Calculated properties

According to binary-encounter-Bethe (BEB) theory on Hartree-Fock orbitals with an ωB97M-V threshold, gaseous n-C3F7 (name: heptafluoropropyl radical) (remark: not checked against measurements) has a total electron impact ionisation cross-section at 12 eV of 0.0693 Å², a total electron impact ionisation cross-section at 15 eV of 0.187 Å², a total electron impact ionisation cross-section at 20 eV of 0.584 Å², a total electron impact ionisation cross-section at 30 eV of 3.28 Å², a total electron impact ionisation cross-section at 50 eV of 7.13 Å² and a total electron impact ionisation cross-section at 70 eV of 9.02 Å².